boron–gold neutral-atom pair in isolation, lowest electronic state found, relative to the separate atoms / scalar-relativistic PBE0 (remark: not checked against measurements) / E_int at R = 0.5 Å: 632.5 eV / E_int at R = 0.6 Å: 361.3 eV / E_int at R = 0.7 Å: 211.5 eV / E_int at R = 0.8 Å: 122.9 eV / E_int at R = 0.9 Å: 71.89 eV / E_int at R = 1 Å: 42.05 eV
hydrolytic cleavage of the silicon–oxygen bond of the SiO2 model compound Si(OSiH3)F2-OSiH3 facilitated by aqueous H2SO4, 3 further explicit waters, etchant at 1 mol/L, its parts already together, associative path / PBE0-D3(BJ)/SMD//B3LYP-D4 (remark: this method missed its lab check) / ΔG(separated reactants → product complex) at 25 °C: 45.8 kJ/mol
BCl3(a) → BCl2(a) + Cl(a) on the Mo(321) facet / harmonic transition-state theory on rev-vdW-DF2 (remark: this method missed its lab check on barriers; a reactant or product has no intact minimum) / log10 k_fwd (s⁻¹) at 200 °C: 12.5 / log10 k_fwd (s⁻¹) at 300 °C: 12.5 / log10 k_fwd (s⁻¹) at 400 °C: 12.5 / log10 of the reactive sticking coefficient at 300 °C: 0.0
gas-phase dissociative ionization e⁻ + MoO2Cl2(py) → MoO2Cl2⁺ + pyridine + 2 e⁻, py: pyridine / ωB97M-V//ωB97X-D3(BJ) (remark: not checked against measurements) / thermochemical threshold Eth(0 K): 12.44 eV
ScAl7N8 [No. 8], Mo incorporated on the Al sublattice, an ordered alloy, on the 2a site with 4 N neighbours at a mean 1.91 Å, with the pure elements as reservoirs / rev-vdW-DF2 with HSE06 band edges (remark: not checked against measurements) / ΔHf (EF = E_VBM + Eg/2): 4.28 eV / favored charge state for the Fermi level at the gap center: 1 e
a shorted capacitor of tetragonal (P4mm) BaTiO3 (001) between Ir(001) electrodes, 16 cation planes thick, ending in TiO2 below and BaO above, fcc Ir strained to fit the film, abrupt single-domain model / PBEsol on r2SCAN+rVV10 geometries (remark: not checked against measurements; carriers spilled into the film in r2SCAN+rVV10, so barriers and fields reflect a pinned band edge, not the interface; such voltages were far off in lab checks, mostly with the wrong sign) / built-in voltage Vbi (top minus bottom electron barrier, D = 0): 0.28 V
adlayer of NH on the Al termination of Al3Ta(110), 1.4 nm² cell / optB88-vdW//rev-vdW-DF2 (remark: not checked against measurements) / mean energy of formation per adsorbate from NH3(g) and H2(g) at 0.7 per nm²: -1.03 eV / mean energy of formation per adsorbate from NH3(g) and H2(g) at 2.2 per nm²: -1.03 eV / mean energy of formation per adsorbate from NH3(g) and H2(g) at 4.3 per nm²: -0.91 eV
periclase (MgO), Bi incorporated on the Mg sublattice, charge +1, no free-carrier scattering, 1e20 defects/cm³ / HSE06 (partly with r2SCAN force constants) + T-matrix and Boltzmann transport (remark: the same calculation in r2SCAN missed its lab check on dopants that give free carriers; the defect's scattering is probably a little low) / κL at 200 K: 42.8 W m-1 K-1 / κL at 400 K: 26.4 W m-1 K-1 / κL at 600 K: 18.4 W m-1 K-1
clean Cu(111) compared with amorphous SiO2 with an OH density of 4.1 nm⁻², initial uptake of (cyclopentadienyl)tris(dimethylamido)hafnium after the inhibitor methanethiol (100 Pa; a full layer wherever it stays), precursor at 10 Pa / transition-state theory on rev-vdW-DF2//r2SCAN+rVV10 (no better than guessing on published processes) (remark: this method missed its lab check on sticking probabilities; first steps on ideal surfaces, not a film's selectivity; one patch of a glass that a learned potential made; the slab has a lower form; this approach missed its lab check on selectivity) / log10 uptake rate on Cu(111) minus log10 uptake rate on SiO2 at 150 °C: -24.6
amorphous Si3N4 with 4.3 NH2 and 4.3 NH per nm², GeCl4 adsorbed, 1.16 nm² cell, gas at 10 Pa / transition-state theory on rev-vdW-DF2//r2SCAN+rVV10 (remark: not checked against measurements; includes a surface proton's move; one patch of a glass that a learned potential made; the slab has a lower form) / log10 of the equilibrium fractional coverage by the intact molecule at 250 °C, ignoring reactions: -4.1
vacancy of Se in free-standing monolayer MoSSe (Janus 2H) / DFT-HSE06 / favoured charge state q for EF in the middle of the gap: 0.00 e / highest thermodynamically stable charge state: 0.00 e / most negative stable charge state: -1 e
an interstitial O2 molecule in amorphous In-Ga-Zn oxide (In:Ga:Zn = 4:1:1), at a site beside a void where it rests at charge 0 as a triplet O2 molecule, with O bonded to no metal, and O bonded to In at 2.48 Å / HISS (remark: a learned potential made the glass; not checked against measurements, and a related check on crystals missed; one site in one model; includes a lasting rearrangement of the glass) / effective U of the defect: 0.37 eV
P on Si's site with added H near the interface of HfO2/SiO2 on Si0.75Ge0.25(001) strained to Si, 3.1 Å into the Si0.75Ge0.25 from interface 1, the upper (001) face of Si0.75Ge0.25 against SiO2 / HISS (remark: one site in one model; the passivant doesn't stay bonded at the defect; not checked against measurements) / ΔE(passivation) with H2 molecules as the source or sink of atoms, for εF at midgap in Si0.75Ge0.25 (negative values exothermic): 0.73 eV
monoclinic HfO2, Fe incorporated on the Hf sublattice, charge -1, spin 5/2, about C1 symmetry / PBEsol on HSE06 geometries / net spin magnetization summed over all Fe sites: 4.05 electrons / net spin magnetization summed over all Hf sites: 0.06 electrons / net spin magnetization summed over all O sites: 0.88 electrons
aqueous half-reaction [SeO4]²⁻ + 2 H⁺ + 2 e⁻ ⇌ [SeO3]²⁻ + H2O / ωB97M-V/C-PCM//B3LYP-D4 with no outer waters (remark: the same calculation in ωB97M-V/SMD missed its lab check) / E° vs SHE: 0.52 V
gaseous CoF2(OH), name: difluoro(hydroxo)cobalt / ωB97X-D3(BJ) / Co–F interatomic distance (central atom to ligand): 1.730 Å / Co–O separation: 1.744 Å / F-Co-F bond angle: 122 ° / smallest angle subtended at cobalt by its fluorine and oxygen neighbours: 118 ° / max. bond angle F-Co-O: 120 °